Computed values

BaSrGa2F10 (barium strontium gallium fluoride) [Imm2, #44]
functional: PET-MAD-S 1.6+D3(BJ) (machine-learned potential)
volume per atom: 15.4 A^3/atom